Calculated properties

1. p(2×2)-O on Ir(111) at a quarter monolayer in fcc hollows, band of the bend of CH bonded to two C and Pt (mixed with the rock of CH3 bonded to Pt; the 6th highest in wavenumber of 6 such; 3 modes per cell) at the reacting site after the step Pt(MeCp)Me3 → C9H15Pt* + H* (Pt(MeCp)Me3 dissociates at a C-H bond of the ring's methyl), cell area 1.0 nm²: rev-vdW-DF2 (remark: not checked against measurements; the product may have lower forms) IR band intensity per simulation cell (electric field along the surface normal) 6.7 km/mol
2. monoclinic HfO2 [P2_1/c], W_Hf-Si_Hf, charge -2, spin 1, about C1 symmetry, nucleus: O with 1 Si at 1.70 Å and 2 Hf at 2.13 to 2.15 Å, 4.6 Å from the atom with the most spin: HSE06 hybrid DFT (remark: may be spin-contaminated) p-orbital spin population in the atom's PAW sphere -0.035 electrons
3. reaction RhCp(CO)2* → Rh(CO)2* + (Cp)* on Rh(211) precovered with 7.9 NH per nm², surface cell area 1.78 nm²: harmonic transition-state theory on optB88-vdW//rev-vdW-DF2 (remark: the same calculation in rev-vdW-DF2 missed its lab check on clean surfaces' barriers; an adsorbate's ring lies on the surface, and has nearly left its metal; may be too fast, as any rise to the separated fragments isn't counted) decadic logarithm of the forward rate coefficient in s⁻¹ at 200 °C 3.2, decadic logarithm of the forward rate coefficient in s⁻¹ at 300 °C 4.9, decadic logarithm of the forward rate coefficient in s⁻¹ at 400 °C 6.1
4. interstitial O2 in amorphous Ga-Zn-O (Ga:Zn = 1:1): HSE06 (relaxed in HSE06) (remark: a learned potential made the glass; not checked against measurements, and a related check on crystals missed) standard deviation over sites beside voids of the effective correlation energy U 0.48 eV
5. amorphous In-Zn oxide (In:Zn = 1:2), O atom (of a hydroxyl; neighbours Zn at 1.92 Å (which has 4 O), Zn at 2.02 Å (4 O), In at 2.34 Å (6 O); H at 1.031 Å; 1.03 Å from the defect) at interstitial H (charge +1; as a hydroxyl; nearest metals Zn at 2.3 Å, Zn at 2.4 Å, Zn at 2.5 Å, In at 2.6 Å and Zn at 2.7 Å): r2SCAN ΔSCF (remark: a learned potential made the glass; includes a lasting rearrangement of the glass; without the cell's charged background, about 0.2 eV higher per unit of positive charge) O 1s binding energy relative to the average for oxygen in the defect-free film 1.40 eV
6. TiCpCl3 adsorbed on Si-terminated C54-TiSi2(111) precovered with 17.6 Ti per nm², 1.36 nm² cell: optB88-vdW//rev-vdW-DF2 (remark: the same calculation in rev-vdW-DF2 missed its lab check on clean surfaces; the program warned about an electronic state; an adsorbed state may be short-lived; it may split as it lands; it binds differently on the clean surface) ΔE_ads relative to the clean surface (positive = weaker adsorption) -3.90 eV
7. a-Ga-Zn-O (cation ratio Ga:Zn = 5:1), O atom (bonded to 2 Ga and 1 Zn; 2.24 Å from the defect) at interstitial H (charge +1; as a hydroxyl; nearest metals Ga at 2.3 Å, Zn at 2.3 Å, Ga at 2.6 Å, Ga at 2.7 Å and Ga at 2.8 Å): r2SCAN meta-GGA (remark: such values missed their lab check; a learned potential made the glass; includes a lasting rearrangement of the glass) C_Q(¹⁷O) 4.53 MHz, η (EFG) 0.80
8. Si-doped MgZnO2 (Pmc2₁) with 3.12% of the Zn sites replaced by Si (6.6×10²⁰ cm⁻³), ordered alloy, periodic dopants in charge state q = 0, undoped lattice parameters from r2SCAN: r2SCAN meta-GGA (remark: the same calculation in HSE06 missed its lab check) spin-orbit correction to the optical effective mass m*_opt in a rigid-band model of the pristine host at equal electron density 0.0 %
9. c-In2O3, Tc_In center, 6-coordinate In site, mean In–O bond length 2.19 Å, spin-only moments 2 μB (charge +2) and 3 μB (charge +1), charge +1 in a higher-lying local minimum: DD-r2SCAN + one-dimensional multiphonon theory with HSE06 coupling (remark: the host also self-traps holes; the repulsion is overstated; such values missed their lab check badly, and real capture can be far faster) hole capture cross section by direct multiphonon emission at 300 K for the defect in charge state +1 1.6e-22 cm²
10. a-Ga-Zn-O (cation ratio Ga:Zn = 1:5), Zn atom (with a share of the trapped electrons; neighbours O at 1.95, 1.97 and 2.06 Å; nearest metal Zn at 2.52 Å; 4.14 Å from the defect) at interstitial H (charge -1; as a hydroxyl; nearest metals Zn at 2.3 Å, Zn at 2.4 Å, Zn at 2.6 Å, Ga at 2.6 Å and Zn at 2.6 Å): r2SCAN meta-GGA (remark: not checked against measurements; a learned potential made the glass; metals trap two of the electrons, and in HSE06 such forms are almost never as stable as charge +1; includes a lasting rearrangement of the glass; without the cell's charged background, about 0.2 eV higher per unit of positive charge; with the core hole its sign may differ) initial-state chemical shift of the Zn 1s binding energy from its mean in the defect-free film 0.95 eV, ΔE_B(Zn 1s, initial state) with respect to the same site in the defect-free cell 1.15 eV
11. β-Ga2O3, Li_Ga-F_O, spin-1/2 center with net charge 0 and roughly C1 symmetry, on the gallium site surrounded by 4 O at 1.84 Å on average and the oxygen site surrounded by 3 Ga at 1.91 Å on average: HSE06 hybrid DFT sum of F atomic spin populations 0.00 electrons, sum of Ga atomic spin populations -0.02 electrons, sum of Li atomic spin populations 0.00 electrons, sum of O atomic spin populations 1.02 electrons
12. alpha-Al2O3, Zr_Al-Si_Al, ground-state configuration in each charge state: r2SCAN meta-GGA (remark: not checked against measurements) relaxation volume of the defect with charge 0 17.1 Å^3, rate of change of formation energy with (001) in-plane biaxial tensile strain at charge 0 -490 meV/%, strain coefficient of the formation energy for uniaxial stress along [100], tension positive, charge state q = 0 -173 meV/%
13. β-Si3N4(0001) with 6.0 NH2 and 6.0 NH per nm², etch step (*N)2(*NH)SiCl + HF(g) + H2O(g) → (*N)2(*NH)SiF + HCl(g) + H2O(g) (HF replacing Cl, with H2O as the proton's relay), 1.50 nm² cell: HSE06-D3(BJ)//r2SCAN+rVV10 with a ωB97M-V cluster correction (remark: not checked against measurements) E_coads (both molecules before reaction, negative when bound) -1.34 eV
14. added boron atom in amorphous Ti60Ni40, averaged over structural models, ZPE neglected: PBEsol on rescaled r2SCAN geometries (remark: not checked against measurements; a site's energy may be too low, if the glass itself settled; a most stable site has a host atom moved to another place, and a lower one may have been missed; a learned potential made the glass) solution energy per solute atom at the energetically preferred site, with respect to α-rhombohedral boron -1.43 eV
15. amorphous mixed oxide of indium, gallium and zinc in the atomic proportions 5:1:3, In atom (with a share of the trapped electrons; neighbours O at 2.16, 2.17 and 2.57 Å; H at 1.74 Å; nearest metal In at 2.76 Å; 1.53 Å from the defect) at an O vacancy with one H 2.4 Å away (charge -1; as H on metal; the missing O was bonded to 2 In, 1 Ga and 1 Zn; the metals nearest to the vacant site are In at 1.5 Å, In at 1.8 Å, Zn at 2.6 Å, Ga at 2.9 Å and Zn at 3.7 Å): LAK ΔSCF on r2SCAN geometries (remark: not checked against measurements; a learned potential made the glass; it may ionize in a larger cell; metals trap two of the electrons, and in HSE06 such forms are almost never as stable as charge +1; without the cell's charged background, about 0.2 eV higher per unit of positive charge) In 3d binding energy relative to the average for indium in the defect-free film -0.65 eV
16. near-interface indium dangling bond (backed by two arsenic atoms and one oxygen atom) in a stack of Al2O3 on indium-terminated InAs(001), 0.7 Å into the InAs from interface 2, the lower cation-terminated (001) face of InAs against Al2O3, total charge 0, reaction: among the atoms of In• + HF, a step that breaks In-As and F-H and forms In-O, In-H and Al-F: HSE06 hybrid DFT (remark: one path at one site in one model; a more direct path may be much lower; not checked against measurements) E_TS relative to neutral DB + HF(g) 1.24 eV